Simulation summary

| crystal | space group | case | expt. | theory | remark | γ$_{surf}$ [J m⁻²] |
|---|---|---|---|---|---|---|
| PbCdSSe | R3m | (11-20) surface, 8.1 Å film | - | LDA | doubtful: it includes the strain energy of another functional's geometry | 0.49 |
| (100)-oriented tetragonal FeCeSi surface | P4/nmm | 10.0 Å thick film | - | PBEsol | - | 1.58 |
| (110)-oriented tetragonal ScYN$_{2}$ surface | P4/mmm | 7.1 Å thick film | - | PBE | - | 0.95 |
| (100)-oriented tetragonal AgLaSb$_{2}$ surface | P4/nmm | 4.4 Å thick film | - | PET-OMAD-S (machine-learned potential) | - | 0.76 |
| (0001)-oriented beta-germanium nitride surface | P6$_{3}$/m | 4.6 Å thick film | - | PET-MAD-S 1.6 (machine-learned potential) | - | 2.32 |
| (010)-oriented M'-type yttrium tantalate surface | - | 11.1 Å thick film | - | LDA | doubtful: it includes the strain energy of another functional's geometry | 1.04 |
| alpha-Al2O3 | R-3c | (10-11) surface, 7.9 Å film | Al2O3 (R-3c): mean surface energy 1 J/m² (from equilibrium with liquid nickel, sessile drop) | rigid-ion Morse (force field) | - | 3.14 |
| (100)-oriented orthorhombic SnNi$_{3}$ surface | Pmmn | 8.4 Å thick film | - | PBEsol | - | 1.67 |
| (11$\bar{2}$0)-oriented trigonal Ta$_{2}$HfO$_{6}$ surface | P$\bar{3}$m1 | 7.2 Å thick film | - | MACE-MPA-0 (machine-learned potential) | - | 0.36 |
| (11$\bar{2}$0)-oriented trigonal NaSbTe$_{2}$ surface | P3m1 | 15.6 Å thick film | - | r2SCAN | doubtful: it includes the strain energy of another functional's geometry | 0.00 |
| (110)-oriented orthorhombic VTiSi$_{4}$ surface | F222 | 8.1 Å thick film | - | optB86b-vdW | doubtful: it includes the strain energy of another functional's geometry | 2.60 |
| (11$\bar{2}$0)-oriented rhombohedral Hg$_{5}$S$_{3}$Te$_{2}$ surface | R3m | 4.4 Å thick film | - | r2SCAN | - | 0.09 |
| (110)-oriented pyrite-type cobalt ditelluride surface | - | 6.7 Å thick film | - | LDA | doubtful: it includes the strain energy of another functional's geometry | 0.94 |
| (10$\bar{1}$0)-oriented rhombohedral Li$_{6}$SbAs surface | R$\bar{3}$m | 3.9 Å thick film | - | PBEsol | - | 0.69 |
| (100)-oriented orthorhombic RuSeTe surface | Pmn2$_{1}$ | 5.9 Å thick film | - | PET-OMAD-S (machine-learned potential) | - | 1.20 |
| (11$\bar{2}$0)-oriented rhombohedral NbSbF surface | R3m | 4.6 Å thick film | - | PBE | - | 0.41 |
| (010)-oriented orthorhombic AlIn$_{2}$As$_{2}$Sb surface | Imm2 | 8.6 Å thick film | - | PBE+D3 | doubtful: it includes the strain energy of another functional's geometry | 0.68 |
| YIn2N3 | Immm | (010) surface, 4.8 Å film | - | PBEsol | - | 0.91 |
| (100)-oriented tetragonal Ti$_{4}$O$_{5}$ surface | I4/m | 6.6 Å thick film | - | PBE | - | 1.25 |
| ZnSnTe3 | R3m | (11-20) surface, 4.2 Å film | - | MACE-MPA-0 (machine-learned potential) | - | 0.03 |
| cubic Ag2O | Pn-3m | (111) surface, 5.6 Å film | - | PBE+D3(BJ) | - | 0.85 |
| (110)-oriented cubic Ru$_{2}$NbTi surface | Fm$\bar{3}$m | 6.6 Å thick film | - | r2SCAN | - | 2.33 |
| (110)-oriented CsCl-type ruthenium aluminide surface | - | 6.4 Å thick film | - | r2SCAN | doubtful: it includes the strain energy of another functional's geometry | 2.43 |
| CoPt3Ni2 | P4/mmm | (110) surface, 5.7 Å film | - | PET-OMat-S (machine-learned potential) | - | 2.17 |
| (010)-oriented orthorhombic CdMg$_{4}$O$_{5}$ surface | Immm | 4.4 Å thick film | - | PBEsol | - | 0.82 |
| LiSi2N3 | Cmc21 | (110) surface, 9.2 Å film | - | PBEsol | - | 1.81 |
| tetragonal ZrGeO$_{4}$ (zirconium germanate) | I$\bar{4}$m2 | (100) surface, 3.9 Å thick film | - | rigid-ion Morse (force field) | - | 1.71 |
| (001)-oriented monoclinic Al$_{3}$Ni$_{2}$Rh surface | C2/m | 12.4 Å thick film | - | MACE-MPA-0 (machine-learned potential) | - | 1.46 |
| (11$\bar{2}$0)-oriented rhombohedral Al$_{2}$Ga$_{2}$InAs$_{5}$ surface | R3m | 8.1 Å thick film | - | PET-OMat-S (machine-learned potential) | - | 0.55 |
| (11$\bar{2}$0)-oriented trigonal Al$_{2}$NP surface | P3m1 | 7.0 Å thick film | - | SCAN | doubtful: it includes the strain energy of another functional's geometry | 0.49 |
| (001)-oriented tetragonal AgTi$_{2}$ surface | I4/mmm | 6.0 Å thick film | - | WC | doubtful: it includes the strain energy of another functional's geometry | 3.10 |
| (010)-oriented orthorhombic ZnCdO$_{2}$ surface | Pmc2$_{1}$ | 6.1 Å thick film | - | PBE | - | 0.68 |